First-principles data

DFT (r2SCAN) gives IrBiSb (P21/c) an absorption of a small sphere in water (400 to 700 nm) of 8.6 μm²/μm³ and an absorption of a small sphere in water (700 to 1350 nm) of 3.4 μm²/μm³. DFT (r2SCAN) predicts that Nb2V2Mo3 (C2/m) has an absorption of a small sphere in water (400 to 700 nm) of 11 μm²/μm³ and an absorption of a small sphere in water (700 to 1350 nm) of 3.5 μm²/μm³.